Computed values

1. copper indium hafnium telluride (CuInHfTe₃) (Pnma): r2SCAN+rVV10 3d orbital population per Cu atom (occupied states) 9.8, copper 3d band centre (filled states only, valence band top at zero) -3.06 eV, 5s orbital population per In atom (occupied states) 1.8, indium 5s band centre (filled states only, valence band top at zero) -4.09 eV, 5p orbital population per In atom (occupied states) 1.2, 5d orbital population per Hf atom (occupied states) 2.9
2. C17H19ClO (P-1): r2SCAN+rVV10 3p orbital population per Cl atom (occupied states) 5.2, chlorine 3p band centre (filled states only, valence band top at zero) -2.65 eV
3. Cu15ZnAl4 (P4/mmm): r2SCAN 3d orbital population per Cu atom (occupied states) 9.8, DOS-weighted average of E − E_F over occupied Cu 3d states -3.45 eV, 3d orbital population per Zn atom (occupied states) 10, DOS-weighted average of E − E_F over occupied Zn 3d states -7.69 eV, 3p orbital population per Al atom (occupied states) 2.8, DOS-weighted average of E − E_F over occupied Al 3p states -4.12 eV
4. ScRuGa₂ intermetallic (Fm3̄m): r2SCAN 3d orbital population per Sc atom (occupied states) 2.0, DOS-weighted average of E − E_F over occupied Sc 3d states -2.50 eV, 4d orbital population per Ru atom (occupied states) 7.5, DOS-weighted average of E − E_F over occupied Ru 4d states -1.98 eV, 4s orbital population per Ga atom (occupied states) 1.1, DOS-weighted average of E − E_F over occupied Ga 4s states -7.04 eV
5. Ag₂AuZn₂ intermetallic (Immm): r2SCAN 4d orbital population per Ag atom (occupied states) 9.9, DOS-weighted average of E − E_F over occupied Ag 4d states -5.10 eV, 5d orbital population per Au atom (occupied states) 9.8, DOS-weighted average of E − E_F over occupied Au 5d states -4.80 eV, 3d orbital population per Zn atom (occupied states) 10, DOS-weighted average of E − E_F over occupied Zn 3d states -7.85 eV
6. Y₂Pd₆Sn intermetallic (P3̄m1): r2SCAN 4d orbital population per Y atom (occupied states) 1.8, DOS-weighted average of E − E_F over occupied Y 4d states -2.76 eV, 4d orbital population per Pd atom (occupied states) 9.3, DOS-weighted average of E − E_F over occupied Pd 4d states -3.10 eV, 5s orbital population per Sn atom (occupied states) 1.3, DOS-weighted average of E − E_F over occupied Sn 5s states -8.42 eV
7. magnesium gallium chromium sulfide (MgGaCrS₄) (Imma): r2SCAN 4s orbital population per Ga atom (occupied states) 1.0, gallium 4s band centre (filled states only, valence band top at zero) -6.98 eV, 4p orbital population per Ga atom (occupied states) 1.7, 3d orbital population per Cr atom (occupied states) 4.6, chromium 3d band centre (filled states only, valence band top at zero) -1.77 eV, 3p orbital population per S atom (occupied states) 4.8
8. Y₃Rh₂IrZn₃ intermetallic (P6̄2m): r2SCAN 3d orbital population per Zn atom (occupied states) 10, DOS-weighted average of E − E_F over occupied Zn 3d states -7.24 eV
9. CHN5O3 (Cc): r2SCAN+rVV10 2p orbital population per C atom (occupied states) 2.1, carbon 2p band centre (filled states only, valence band top at zero) -5.16 eV, 1s orbital population per H atom (occupied states) 0.4, hydrogen 1s band centre (filled states only, valence band top at zero) -7.69 eV, 2p orbital population per N atom (occupied states) 2.8, nitrogen 2p band centre (filled states only, valence band top at zero) -4.51 eV
10. Ba₂CaCu₂HgO₆ (Hg-1212) (P4/mmm): r2SCAN+U 2p orbital population per O atom (occupied states) 5.3, oxygen 2p band centre (filled states only, valence band top at zero) -2.63 eV
11. hafnium rhodium arsenide (HfRh₅As) (P4/mmm): r2SCAN 5d orbital population per Hf atom (occupied states) 2.8, DOS-weighted average of E − E_F over occupied Hf 5d states -2.70 eV, 4d orbital population per Rh atom (occupied states) 8.2, DOS-weighted average of E − E_F over occupied Rh 4d states -2.49 eV, 4s orbital population per As atom (occupied states) 1.5, DOS-weighted average of E − E_F over occupied As 4s states -12.48 eV
12. yttrium nickel germanide (YNiGe₂) (Cmcm): r2SCAN 4d orbital population per Y atom (occupied states) 2.2, DOS-weighted average of E − E_F over occupied Y 4d states -2.85 eV, 3d orbital population per Ni atom (occupied states) 8.9, DOS-weighted average of E − E_F over occupied Ni 3d states -2.44 eV, 4s orbital population per Ge atom (occupied states) 1.4, DOS-weighted average of E − E_F over occupied Ge 4s states -9.30 eV